crystal & space group & case & functional & remark & result \\
\hline
Mg1 Tl1 Y1 & - & (10$\bar{1}$0) slab, thickness of about 13 Å, with substitution of the outermost Tl by Al & GGA-PBEsol & - & mean nearest-neighbor separation 2.940 Å; vertical height h between the lowest and highest atoms 11.50 Å; distance from a substituent to the closest unsubstituted atom of the slab 2.792 Å \\
Ir2 Rh1 & P4/mmm & (101) slab, film thickness 10.5 Å & r²SCAN & - & mean nearest-neighbor separation 2.625 Å; height difference between the highest and lowest nuclei in the film 9.370 Å; shortest interatomic distance d$_{min}$ 2.576 Å \\
As2 Pd8 Pt1 & C2/m & (110) slab, film thickness 7.7 Å & r²SCAN & - & mean nearest-neighbor separation 2.474 Å; height difference between the highest and lowest nuclei in the film 7.266 Å; shortest interatomic distance d$_{min}$ 2.423 Å \\
Hf1 N5 Zr5 & C2/m & (100) slab, film thickness 4.8 Å & r²SCAN & - & mean nearest-neighbor separation 2.201 Å; height difference between the highest and lowest nuclei in the film 3.287 Å; shortest interatomic distance d$_{min}$ 2.193 Å \\
Cd4 Hg1 Se1 Te4 & Imm2 & (100) slab, film thickness 9.1 Å & HSE & - & mean nearest-neighbor separation 2.722 Å; height difference between the highest and lowest nuclei in the film 7.451 Å; shortest interatomic distance d$_{min}$ 2.608 Å \\
Sn7 Y3 & Cmmm & (100) slab, film thickness 6.5 Å & r²SCAN & doubtful: the cells may differ in a second way, such as a distortion that only some of them made, so their differences needn't come from the stated change & mean nearest-neighbor separation 3.089 Å \\
As4 Ba2 In2 Sr1 & C2/m & (010) slab, film thickness 8.7 Å & GGA-PBEsol & - & mean nearest-neighbor separation 2.794 Å; height difference between the highest and lowest nuclei in the film 7.483 Å; shortest interatomic distance d$_{min}$ 2.360 Å \\
Pd2 W1 & Immm & (100) slab, film thickness 5.5 Å & r²SCAN & - & mean nearest-neighbor separation 2.545 Å; height difference between the highest and lowest nuclei in the film 4.180 Å; shortest interatomic distance d$_{min}$ 2.448 Å \\
Co1 Pd1 V2 & P4/mmm & (110) slab, film thickness 3.7 Å & r²SCAN & - & mean nearest-neighbor separation 2.360 Å; height difference between the highest and lowest nuclei in the film 1.845 Å; shortest interatomic distance d$_{min}$ 2.275 Å \\
Ta3VN4 & P-6m2 & (11-20) surface, 5.8 Å film & r²SCAN & - & mean nearest-neighbor separation 2.062 Å; height difference between the highest and lowest nuclei in the film 4.258 Å; shortest interatomic distance d$_{min}$ 1.956 Å \\
Pb5 Se7 Sn2 & C2/m & (010) slab, film thickness 13.4 Å & GGA-PBEsol & - & mean nearest-neighbor separation 2.826 Å; height difference between the highest and lowest nuclei in the film 12.27 Å; shortest interatomic distance d$_{min}$ 2.723 Å \\
Au4 Pd3 Sc2 & C2/m & (001) slab, film thickness 8.0 Å & r²SCAN & - & mean nearest-neighbor separation 2.750 Å; height difference between the highest and lowest nuclei in the film 6.841 Å; shortest interatomic distance d$_{min}$ 2.695 Å \\
Co2 Ni1 Pt3 & P$\bar{3}$m1 & (0001) slab, film thickness 6.4 Å & r²SCAN & - & mean nearest-neighbor separation 2.564 Å; height difference between the highest and lowest nuclei in the film 4.171 Å; shortest interatomic distance d$_{min}$ 2.528 Å \\
As1 S1 Si1 & P$\bar{1}$ & atomically thin sheet, 4-layer slab & HSE06+D3 & - & mean nearest-neighbor separation 2.226 Å \\
Ru2Si & C2/m & (100) surface, 14.6 Å film & GGA-PBEsol & - & mean nearest-neighbor separation 2.395 Å; height difference between the highest and lowest nuclei in the film 13.71 Å; shortest interatomic distance d$_{min}$ 2.345 Å \\
Ga1 Te1 Y2 & Cmcm & (001) slab, film thickness 4.1 Å & r²SCAN & - & mean nearest-neighbor separation 2.845 Å; height difference between the highest and lowest nuclei in the film 3.061 Å; shortest interatomic distance d$_{min}$ 2.584 Å \\